crystal; symmetry; system; method; DOS within ~0.2 eV of EF [states/eV per atom]
HfZrC2; R-3m; (11-20) surface plane, film thickness 5.0 Å; DFT-PBE; 0.489
Ni2GeSi; P21/m; (010) surface, 6.8 Å film; DFT-PBEsol; 0.447